Calculations on BSc2 in P-3m1 (on the lattice of Sc2C) with HISS yield a computed energy band gap of 0.00 eV.
Calculations on Ba3O4Sn in I4/mmm with HISS (remark: doubtful) yield a computed energy band gap of 0.26 eV.
Calculations on Ca2NiPd in Immm with PBEsol+DMFT yield a computed energy band gap of 0.00 eV.
Calculations on AlSSbSi in P3m1 with HSE06+D3(BJ) yield a computed energy band gap of 1.37 eV.
With HSE, we obtain for HfMg in P4/nmm (on the lattice of HfCd) a computed energy band gap of 0.00 eV.
Calculations on AlBaGa2Mg in I-4m2 with HSE yield a computed energy band gap of 0.00 eV.
Calculations on InRh2Sc in Fm-3m with PBEsol+DMFT yield a computed energy band gap of 0.00 eV.
Calculations on FGaS in R3m (at 8 GPa) with BEEF-vdW yield a computed energy band gap of 3.50 eV.
Calculations on ordered Sb2S1.5Se0.5Te in R3m (+5.4% shear strain between [11-20] and [1-100]) with N12-SX yield a computed energy band gap of 0.25 eV.
Calculations on AlAsO4 in I41/amd with r2SCAN+D4 yield a computed energy band gap of 3.73 eV.
Calculations on Al3P2Sb in P3m1 with r2SCAN0 yield a computed energy band gap of 1.69 eV.
With LDA, we obtain for AgAs4Ba4Li3 in Imm2 a computed energy band gap of 0.64 eV.
With HSE, we obtain for WTaMoRu in P4mm (on the lattice of TiTaMoRu) a computed energy band gap of 0.00 eV.
With B1WC, we obtain for Hf3Sn2S5Se5 in P3m1 a computed energy band gap of 1.11 eV.
With B3LYP, we obtain for SiGe3C4 in P-43m a computed energy band gap of 3.19 eV.
Calculations on InSTi2 in R3m with HSEsol yield a computed energy band gap of 0.00 eV.
With HSE, we obtain for ordered GaAs0.5Sb0.5 in P3m1 (at 4 GPa) a computed energy band gap of 0.31 eV. Measurements on GaAs0.5Sb0.5 (alloy, F-43m) at ambient pressure find a band gap of 0.81 eV.
With HSE12, we obtain for Al3NiRu2 in P4/mmm a computed energy band gap of 0.00 eV.
With r²SCAN, we obtain for AgCuHgS4Si in I-4 a computed energy band gap of 0.62 eV.
With GGA-PBEsol, we obtain for VFeCoSi in F-43m a computed energy band gap of 0.00 eV.
Calculations on GeHfIrLi in F-43m with HSE yield a computed energy band gap of 1.99 eV.
Calculations on ordered In0.5Al0.5P0.75As0.25 in R3m (-1.5% biaxial strain in the (0001) plane) with GGA-PBEsol yield a computed energy band gap of 0.59 eV.
Calculations on ordered Mg0.75Zn0.25S0.75Te0.25 in R3m (on the lattice of Cd3ZnS3Te) with HSE yield a computed energy band gap of 2.66 eV.
With HISS+SOC, we obtain for Al4Ge2LaNi in R-3m (+1% biaxial strain in the (0001) plane) a computed energy band gap of 0.00 eV.
Calculations on rhombohedral Bi with HSE12s yield a computed energy band gap of 0.00 eV. Experimentally, it has a smallest direct gap of 0.01 eV (semimetal, gap at L point, approximate).
Calculations on ordered BeSe0.5Te0.5 in I-42d (+0.75% biaxial strain in the (100) plane) with PBEsol+D3(BJ) yield a computed energy band gap of 3.58 eV.
With GGA-PBEsol, we obtain for 2H-CuO2Y in P63/mmc (+1.6% biaxial strain in the (10-10) plane, other dimensions held) a computed energy band gap of 2.57 eV. Experimentally, unstrained CuO2Y (phase not stated) has an optical gap of 3.5 eV.
With HSE06+D3, we obtain for HSSeY in Pm a computed energy band gap of 2.85 eV.
Calculations on CMgN2 in R-3m with DSH yield a computed energy band gap of 6.48 eV.
Calculations on Nb4Rh4Sn3Sb in P-43m (-0.5% biaxial strain in the (111) plane) with HSE03 yield a computed energy band gap of 0.00 eV.
Calculations on PbSe2Te2Zn3 in Amm2 with AK13 yield a computed energy band gap of 1.70 eV.
Calculations on Ca3ClI2In3S3 in Cm with GW (G₀W₀@r2SCAN) yield a computed energy band gap of 3.12 eV.